Computed values

Zr2InC in R3m, #160 was studied in PET-MAD-S 1.6 (machine-learned potential), where its min. optical phonon freq. at Γ (imag. as negative) equals 68.36 cm⁻¹. Within DFT (PBEsol), CdHgZn6Se8 in P3m1, #156 is found to have a min. optical phonon freq. at Γ (imag. as negative) of 16.69 cm⁻¹ and a 300 K lattice thermal conductivity (LTC) transverse to the c axis of 3.096 W/mK.